DFT results

Task: estimate the TM result for Mo<sub>4</sub>W<sub>4</sub>V<sub>3</sub>NbTa<sub>4</sub> (space group Amm2) (remark: doubtful: it includes the strain energy of another functional's geometry).
Answer: enthalpy of formation -0.09 eV atom⁻¹

Q: What does HSE06 give for a neutral indium-on-hafnium antisite in InRu<sub>2</sub>Hf (space group P4/mmm) (32-atom simulation cell)?
A: The average DOS within approximately ±0.4 eV of the Fermi level is 0.380 states/eV per atom.

Task: estimate the PBEsol result for the (11-20) surface of MgCd2Se3 (space group P-3m1) (7.9 Å film).
Answer: surface energy σ 0.58 J/m2

Q: What does PET-MAD-S 1.6 (machine-learned potential) give for arsenic-site phosphorus (4-fold site) in NiCoLaAs<sub>2</sub> (space group Cmme) (on 1 of 12 sublattice sites)?
A: The ΔE<sub>sub</sub> is -0.61 eV.

Q: What does LDA give for fluorine-site oxygen in HgScRbF<sub>6</sub> (space group P312) (16.7% O substitution)?
A: The net spin magnetization integrated over the cell is 1 μ_B and the largest atomic spin magnetic moment is 0.513 μ_B.

Q: What does TASK give for W<sub>3</sub>TaS<sub>2</sub>Se<sub>6</sub> (space group Pm)?
A: The average DOS within approximately ±0.4 eV of the Fermi level is 0.216 states/eV per atom.

Q: What does r²SCAN give for the (11-20) surface of LuFrS<sub>2</sub> (space group P6<sub>3</sub>/mmc) (slab thickness = 4.0 Å)?
A: The surface energy σ is 0.34 J/m2.

Q: What does HSE06 give for a neutral carbon vacancy in SnY<sub>2</sub>C (space group R-3m) (28-atom simulation cell)?
A: The average DOS within approximately ±0.4 eV of the Fermi level is 0.312 states/eV per atom.

Q: What does r²SCAN give for CuPt<sub>7</sub> (space group Fm-3m)?
A: The average DOS within approximately ±0.4 eV of the Fermi level is 1.112 states/eV per atom.

Q: What does PBEsol+SOC give for a neutral calcium vacancy in BiCa<sub>2</sub>Na<sub>3</sub>O<sub>6</sub> (space group Fddd) (24-atom simulation cell)?
A: The calculated widest DOS gap near the Fermi level E<sub>F</sub> is 2.768 eV and the calculated HOMO-LUMO energy gap ΔE<sub>HL</sub> is 0.000 eV.

Q: What does LDA give for Mn<sub>2</sub>HfP<sub>2</sub> (space group I4/mmm)?
A: The wavenumber of the lowest-lying optical phonon at the Brillouin zone centre (negative if imaginary) is 109.4 cm⁻¹.

Task: estimate the MACE-MPA-0 (machine-learned potential) result for the (1 0 0) surface of SnPd<sub>4</sub> (space group Fdd2) (slab thickness = 7.2 Å) (remark: doubtful: the cells may differ in a second way, such as a distortion that only some of them made, so their differences needn't come from the stated change).
Answer: surface energy σ 1.01 J/m2

Task: estimate the r²SCAN result for a neutral Ta-on-Nb antisite (site 1 of 5) in TaNb5V2C4 (space group Pm) (24-atom cell).
Answer: average DOS within approximately ±0.4 eV of the Fermi level 0.416 states/eV per atom

Task: estimate the r²SCAN result for the (1 1 0) surface of FeWV<sub>2</sub> (space group Fm-3m) (slab thickness = 10.4 Å) (remark: doubtful).
Answer: magnetic moment 0.17 μB per atom

Task: estimate the LC-ωPBE result for tellurium-site bromine in TaAg<sub>3</sub>Se<sub>2</sub>Te<sub>2</sub> (space group Cmm2) (on 1 of 8 sublattice sites).
Answer: calculated HOMO-LUMO energy gap ΔE<sub>HL</sub> 6.225 eV, net spin magnetization integrated over the cell 1 μ_B and largest atomic spin magnetic moment 0.612 μ_B

Task: estimate the PBEsol result for a neutral tungsten vacancy in Ti<sub>2</sub>WNbC<sub>4</sub> (space group R-3m) (32-atom simulation cell).
Answer: average DOS within approximately ±0.4 eV of the Fermi level 0.290 states/eV per atom

Q: What does PBEsol give for Hg substituting for Zn (next to 2 Au, 6 Mg and 2 Zn) in Mg3Au2Zn4 (space group C2/m) (1 in 16)?
A: The ΔE<sub>sub</sub> is -0.09 eV.

Q: What does PBEsol give for Zr<sub>3</sub>Co<sub>2</sub>Ge<sub>4</sub> (space group C2/m)?
A: The calculated energy gap is 0.00 eV.

Task: estimate the vdW-DF3-opt1 result for TiS<sub>2</sub> (space group I4<sub>1</sub>/amd).
Answer: calculated HOMO-LUMO energy gap ΔE<sub>HL</sub> 0.000 eV

Q: What does r²SCAN give for SnGe<sub>5</sub> (space group P3m1)?
A: The a is 4.112 angstrom and the cell length c is 20.36 angstrom.

Task: estimate the PBEsol result for Sn<sub>3</sub>GaOs<sub>8</sub>W<sub>4</sub> (space group I4/mmm).
Answer: volume per atom 15.4 Å³ per atom

Q: What does r²SCAN+rVV10 give for an atomically thin sheet of NiTa<sub>2</sub>S<sub>4</sub> (space group P-3m1) (layer count 2)?
A: The average DOS within approximately ±0.2 eV of the Fermi level is 0.362 states/eV per atom and the spin polarization near E<sub>F</sub> is -16.75 %.

Task: estimate the r²SCAN result for a neutral aluminum-on-lutetium antisite in AlCuLu (space group P31m) (27-atom simulation cell).
Answer: mean radial shift ⟨Δr⟩ of the defect's first neighbours (negative if inward) -0.071 angstrom and largest displacement magnitude among host-lattice atoms 0.156 angstrom

Task: estimate the SOGGA result for gold-site molybdenum in fluorite-type In<sub>2</sub>Au (on 1 of 8 sublattice sites) (remark: doubtful: it includes the strain energy of another functional's geometry).
Answer: ΔE<sub>sub</sub> 2.56 eV